Simulation summary

baddeleyite (O2Zr), vanadium atom occupying a Zr lattice site, net spin moment: 0 μB for charge +1, 1 μB for charge 0
functional: HSE
mass-weighted displacement ΔQ between the charge states (+1/0): 2.58 amu^½ Å
largest displacement of an atom between the charge states (+1/0): 0.33 Å

alpha-BeO, B atom occupying a Be lattice site, N↑ − N↓ equivalent to 0 μB at q = -3 and 1 μB at q = -4, higher-lying local minimum at q = -4
functional: HISS
remark: the same atoms are lower as another defect; an unsure charge correction
mass-weighted displacement ΔQ between the charge states (-3/-4): 2.75 amu^½ Å
largest displacement of an atom between the charge states (-3/-4): 0.67 Å

4H-CSi, Ge atom occupying a Si lattice site adjacent to a S atom occupying a C lattice site, on the hexagonal C and hexagonal Si sites, net moment 0 μB at charge +2 and 1 μB at charge +1
functional: r²SCAN
remark: the pair isn't bound at some charges
mass-weighted displacement ΔQ between the charge states (+2/+1): 1.29 amu^½ Å
largest displacement of an atom between the charge states (+2/+1): 0.20 Å

GaN, Mn atom occupying a Ga lattice site adjacent to a Sn atom occupying a Ga lattice site, net spin moment: 4 μB for charge +1, 5 μB for charge 0
functional: HISS
mass-weighted displacement ΔQ between the charge states (+1/0): 1.38 amu^½ Å
largest displacement of an atom between the charge states (+1/0): 0.17 Å

wurtzite ZnO (space group P63mc), Bi on Zn's site, net spin 1 μB at charge +2 and 0 μB at charge +1
functional: DD-r2SCAN
mass-weighted displacement ΔQ between the charge states (+2/+1): 1.65 amu^½ Å
largest displacement of an atom between the charge states (+2/+1): 0.15 Å

diamond-cubic Ge (space group Fd-3m), Al on Ge's site next to Al on Ge's site, net spin 1 μB at charge -1 and 0 μB at charge -2
functional: DD-r2SCAN
remark: the pair isn't bound at some charges
mass-weighted displacement ΔQ between the charge states (-1/-2): 1.76 amu^½ Å
largest displacement of an atom between the charge states (-1/-2): 0.07 Å

missing Ga atom near the Al2O3/Ga-terminated GaAs(001) interface, 9.0 Å into the GaAs from interface 2, the lower cation-terminated (001) face of GaAs against Al2O3, at a site bonded to 4 As
functional: HSE
remark: one site in one model; the defect moves or rebonds away from this site; not converged with the cell's size; this method missed its lab check; includes rebonding
mass-weighted displacement ΔQ between the charge states (+1/-2): 20.3 amu^½ Å

interstitial fluorine near the interface between amorphous HfO2 and the underlying amorphous InGaZn4O7, 0.4 Å from interface 2 in a-InGaZn4O7, bonded to 2 Hf for q = +1 and to 1 Hf for q = -1
functional: HSE
remark: one site in one model; the glass itself may hold the carrier; includes a wider rearrangement of the stack; involves a charge at which the stack's own anions bond to each other; the defect moves or rebonds away from this site; its depth differs with its charge; this method missed its lab check; includes rebonding
mass-weighted displacement ΔQ between the charge states (+1/-1): 26.0 amu^½ Å